Calculated properties

Calculations on the point defect Asᵢ in indium gallium zinc oxide (ZnInGaO₄) (R3m, no. 160) (modeled as ordered, charge state q = +3) with GGA-PBEsol (remark: its small supercell probably lowers the symmetry; rough, as an atom is too loosely held to be harmonic) yield a smallest eigenvalue of the on-site force-constant matrix of As of 21.2 eV/Å², an on-site force constant of As along the intermediate principal axis of 21.2 eV/Å² and an on-site spring constant k_max of arsenic in the direction of greatest stiffness of 23.2 eV/Å².